DFT results

Pd4AgGa (Cmmm, No. 65) | r²SCAN (remark: metallic, and in good metals electrons carry most of the heat) | K/G 3.93 | compressional wave velocity 4.43 km s⁻¹ | transverse sound velocity 1.93 km s⁻¹ | average sound velocity 2.18 km s⁻¹ | θ_Debye 263 K | minimum lattice contribution to the thermal conductivity 0.76 W m⁻¹ K⁻¹
Zr2CuAl (Amm2, No. 38) | r²SCAN | average imaginary part of the interband relative permittivity (800–2500 nm) 32
C14H12CoN4O2 (C2/c, No. 15) | r2SCAN+rVV10 | G 3.9 GPa | E 10.8 GPa | Poisson ratio 0.38 | D_calc 1.62 g cm⁻³ | bulk modulus 12.6 GPa | elastic anisotropy index Aᵁ 4.0
Au7InAl2 (I4/mmm, No. 139) | r²SCAN | dNN(Au–Al) 2.59 Å | shortest Au–Au distance 2.89 Å | dNN(Au–In) 2.94 Å
NaGaCl4 (P212121) | r2SCAN+rVV10 | G 8.2 GPa | E 21.0 GPa | Poisson ratio 0.29 | D_calc 2.61 g cm⁻³ | bulk modulus 16.5 GPa | elastic anisotropy index Aᵁ 0.10
double perovskite Sr2CoNbO6 (Fm-3m, No. 225) | HSE | calculated band gap 3.79 eV
RbUGeO5 (C2/c, No. 15) | r2SCAN+U shifted to the HSE06 gap | refractive index in the long-wavelength limit 1.84 | electronic part of the relative permittivity (εel) 3.38 | index of refraction at 589 nm 1.87 | optical birefringence (λ → ∞) 0.068 | birefringence at 589 nm 0.073 | Abbe's number 34
Ti2Au6Al (P42/mnm) | r²SCAN | N(EF) 0.52 per eV per atom
LaPdAgGe2 (I-4m2, No. 119) | r²SCAN | La 5d electron count per atom (filled states) 2.1 | mean energy of the filled lanthanum 5d states measured from the Fermi level -2.39 eV | La 4f electron count per atom (filled states) 0.2 | mean energy of the filled lanthanum 4f states measured from the Fermi level -1.86 eV | Pd 4d electron count per atom (filled states) 9.3 | mean energy of the filled palladium 4d states measured from the Fermi level -3.08 eV
BaHI2 (C2/m, No. 12) | r2SCAN+rVV10 | mean atomic volume 38.6 Å^3/atom
KLu5Se8 (C2/m, No. 12) | r2SCAN+rVV10 | E above hull 28 meV/atom | cohesive energy per atom 5.29 eV atom⁻¹ | D_calc 6.59 g cm⁻³
BaAuZn11 (C2/m, No. 12) | r²SCAN | R at λ = 450 nm 74 % | R at λ = 550 nm 73 % | R at λ = 633 nm 73 % | R at λ = 650 nm 73 %